DFT results

PET-OMAD-S (machine-learned potential) predicts that PtTe₃ [P4/mmm] (remark: without LO-TO splitting) has a highest phonon wavenumber at q = 0 (without LO–TO splitting) of 203 1/cm. HSE06 predicts that ReRh₂ [Cmcm] (under biaxial strain of -2% in the (010) plane) has a calculated band gap of 0.0 eV. HSE06 gives SrNiSn₂Ge [I4mm] a ΔEf of -0.4 eV atom⁻¹. PBEsol gives InAl4P4As [R3m] (-1% uniaxial strain along [1-100]) a cell volume per atom of 22 Å³ per atom. PBEsol predicts that CsRhSe2 [R3m] has a hole effective mass (harmonic mean over directions) of 1.075 m_e, a Hill-averaged shear modulus GH of 30.07 GPa, a Young's modulus E in the Hill approximation of 77.03 GPa, a second-order elastic constant C11 of 110.4 GPa and a second-order elastic constant C12 of 43.41 GPa. optB88-vdW predicts that Ta₂Nb₇ [C2/m] (+2% (100) biaxial strain, out-of-plane dimension fixed) has a density of states within about 0.2 eV of the Fermi energy of 1.552 states/eV per atom. HSE06 predicts that CsK₂In₂I₅ [C2/m] (remark: doubtful: it includes the strain energy of another functional's geometry) has a ΔE_mix vs. C2/m Cs₃In₂I₅ and C2/m K₃In₂I₅ of 3.426 meV atom⁻¹. rMS-RPBEl predicts that BaMg₂SeS₂ [Immm] has a ΔE_mix vs. Immm BaMg₂S₃ and Immm BaMg₂Se₃ of -7.920 meV atom⁻¹. r²SCAN gives Ba₃P₂Se₈ [R3̄m] a cell volume per atom of 30 Å³ per atom. CHGNet 0.3.0 (machine-learned potential) gives VPbO₂ [R3̄m] (+2% [11̄00] uniaxial strain) (remark: without LO-TO splitting) a highest phonon wavenumber at q = 0 (without LO–TO splitting) of 498 1/cm. PET-MAD-S 1.6+D3(BJ) (machine-learned potential) predicts that SiBr₄ [I4̄2m] (remark: without LO-TO splitting) has a highest phonon wavenumber at q = 0 (without LO–TO splitting) of 462 1/cm. r²SCAN predicts that LiO [P-62m] (+3% uniaxial strain along [1-100], other dimensions held) has a ⟨dNN⟩ of 1.775 Å, a shortest Li nearest-neighbour distance of 1.990 Å and a largest Li–ligand distance in the first coordination shell of 2.136 Å. PBEsol predicts that ordered BeCdZn₀.₅Hg₀.₅S₃ [Cm] has a hole effective mass (harmonic mean over directions) of 0.402 m_e, a Hill-averaged shear modulus GH of 24.34 GPa, a Young's modulus E in the Hill approximation of 65.33 GPa, a highest Γ-point phonon frequency of the simulation cell of 598.6 1/cm, a ΔE_mix vs. P3m1 BeCdHgS₃ and P3m1 BeCdZnS₃ of -0.267 meV atom⁻¹ and a Poisson's ratio (Hill) of 0.342. EAM (force field) predicts that MoSi2-type Au₂Al (under biaxial strain of -0.5% in the (001) plane) has a strain-induced change in total energy of 0.159 meV atom⁻¹ and an average in-plane stress (σxx + σyy)/2 (tensile > 0) of -0.279 GPa. HISS predicts that Hf₆PtAl₂ [P6̄2m] (under biaxial strain of -3% in the (112̄0) plane) has a density of states within about 0.2 eV of the Fermi energy of 0.499 states/eV per atom, a strain-induced change in total energy of 28.74 meV atom⁻¹ and an average in-plane stress (σxx + σyy)/2 (tensile > 0) of -8.001 GPa. PBEsol predicts that Ba₂CaSnTe₄ [P2/m] has a Hill-averaged shear modulus GH of 19.94 GPa, a Young's modulus E in the Hill approximation of 50.71 GPa, a Poisson's ratio (Hill) of 0.272, a longitudinal sound velocity vl (polycrystalline) of 3.439 km s⁻¹ and a speed of sound (shear waves, polycrystal) of 1.925 km s⁻¹. r²SCAN gives ScInSe2 [R-3m] an a-axis lattice constant of 3.924 Å, a lattice parameter c of 22.95 Å, a crystal density of 5.172 g/cm^3, a ⟨dNN⟩ of 2.854 Å and an average bond length from Sc to its 6 closest atoms of 2.728 Å. PET-MAD-S 1.6 (machine-learned potential) gives W2N [P63/mmc] (+1.5% biaxial strain in the (10-10) plane) (remark: without LO-TO splitting) a highest phonon wavenumber at q = 0 (without LO–TO splitting) of 516 1/cm. SevenNet-0 (machine-learned potential) gives CaPtAgGe₂ [F222] (keeping the SrPtAgGe₂ lattice) (remark: without LO-TO splitting) a highest phonon wavenumber at q = 0 (without LO–TO splitting) of 178 1/cm. QSGW predicts that Cl [P2₁/c] (under an applied pressure of 1.5 GPa) has a calculated minimum direct band gap of 5.804 eV. r²SCAN predicts that K₂NaInF₆ [I4/m] has a cell volume per atom of 15 Å³ per atom. PBEsol gives AuGa2AlSb4 [C2/m] a wavenumber of the lowest-lying optical phonon at the Brillouin zone centre (negative if imaginary) of 44.56 1/cm. r2SCAN+D3(BJ) gives Mo₃S₂SeTe₃ [Cm] (under an applied pressure of 2 GPa) a wavenumber of the lowest-lying optical phonon at the Brillouin zone centre (negative if imaginary) of 83.87 1/cm. LDA gives Sc₆AlSnC₂ [Fm3̄m] a speed of sound (shear waves, polycrystal) of 4.716 km s⁻¹, a Debye temperature derived from elastic moduli of 597.6 K and a ΔE_mix vs. Pm3̄m Sc₃AlC and Pm3̄m Sc₃SnC of -18.11 meV atom⁻¹. r²SCAN gives ordered CaAuAgSi₀.₅Ge₁.₅ [C2] a cell volume per atom of 20 Å³ per atom. r²SCAN predicts that CaTlO₆I [P312] has a calculated band gap of 2.2 eV. HSE06 predicts that ordered Al₀.₇₅Ga₀.₂₅P₀.₅As₀.₅ [Pmm2] has a calculated band gap of 2.1 eV. r²SCAN gives Ca₂Pd₂Zn [C2/m] a density of states within about 0.4 eV of the Fermi energy of 0.388 states/eV per atom. PBEsol+U gives Sr₂MnO₃ [Immm] a magnetic moment of 0.6 μB/atom. When AuSn (P63/mmc) is measured, a = 4.32, c = 5.52 Å (NiAs type) and the density is 11700 kg/m³, or 11.7 g/cm³ (δ). r²SCAN predicts that NiAs-type AuSn has an a-axis lattice constant of 4.357 Å, a lattice parameter c of 5.595 Å, a crystal density of 11.39 g/cm^3 and a ⟨dNN⟩ of 2.838 Å. r²SCAN predicts that Ti2Cr [Cmcm] (+2.4% uniaxial strain along [010], other dimensions held) has a wavenumber of the lowest-lying optical phonon at the Brillouin zone centre (negative if imaginary) of 111.2 1/cm. PBEsol gives In₂CrN₃ [C2/m] (remark: doubtful: the gap is so narrow that the bands may be inverted) a hole effective mass (harmonic mean over directions) of 0.863 m_e.